LiGdCl$_4$ (I4$_1$/a); r2SCAN+rVV10; shear modulus of elasticity 12 GPa; E 32 GPa